DFT results

amorphous InGaZnO₄ generated with a cooling rate of 270 K/ps, Zn atom (bonded to 4 O at 1.90 to 2.05 Å), quenched, defect-free, sample ID 2 by r2SCAN with semicore states (remark: such values missed their lab check; a learned potential made the glass) → ⁶⁷Zn quadrupolar coupling constant C_Q -20.0 MHz